compound & symmetry & case & theory & remark & result \\
\hline
Zn5SeS4 & I-4m2 & - & r²SCAN+rVV10 & - & density 4.44 g/cm³; energy above competing phases 6 meV/atom; cohesive energy 3.27 eV/atom \\
PaTlO$_{3}$ & Pm$\bar{3}$m & (100) face & DFT-r2SCAN & may be polar & surface energy 1.34 J/m2 \\
SnH$_{6}$S$_{2}$Cl$_{6}$ & P321 & (01$\bar{1}$2) face & r²SCAN+rVV10 & perhaps lowered by a distortion & surface energy 0.11 J/m2 \\
Sr3Pd2 & R-3 & - & r²SCAN+rVV10 & - & plasma frequency along a 2.01 eV; plasma frequency along b 2.01 eV; plasma frequency along c 2.60 eV; highest plasma frequency of any direction 2.60 eV \\
Zn$_{3}$Ni$_{2}$Ca & P6/mmm & - & DFT-r2SCAN & - & density 6.37 g/cm³; energy above competing phases -37 meV/atom; cohesive energy 2.94 eV/atom; states at Fermi level 0.50 per eV per atom \\
BiSmO$_{4}$ & I4$_{1}$/a & - & DFT-HSE06 & 4f levels left out & calculated band gap 2.75 eV \\
ordered Hf$_{0.5}$Zr$_{0.5}$Mo & Fm$\bar{3}$m & - & DFT-r2SCAN & - & largest atomic moment 0.25 μB; magnetisation 0.11 T; size of the spin polarisation at Fermi level 9 % \\
CdInSbTe & R3m & - & DFT-HSE06 & - & calculated least direct gap 0.73 eV; density 5.61 g/cm³; energy above competing phases 20 meV/atom \\
Ti$_{8}$ON$_{4}$ & P$\bar{4}$m2 & - & phonons alone in r²SCAN, at 300 K & - & mean free path of electrons at 300 K in r2SCAN, with any correction for spin-orbit coupling 2.5 nm; phonon-limited resistivity at 300 K 85.75 μΩ cm \\
In$_{5}$As$_{3}$Se$_{3}$ & Pmm2 & - & G0W0 from r²SCAN (with r²SCAN's spin-orbit coupling added) & - & calculated least direct gap by G0W0 with spin-orbit coupling 1.03 eV; calculated excess of the least direct gap over the band gap by G0W0 with spin-orbit coupling 0.03 eV \\
Ti$_{2}$Sc$_{2}$O$_{7}$ & Fd$\bar{3}$m & (210) face & DFT-r2SCAN & perhaps lowered by a distortion & surface energy 1.18 J/m2 \\
ScFe4Ga4Al4 & I4/mmm & (310) surface & DFT-r2SCAN & - & surface energy 1.73 J/m2 \\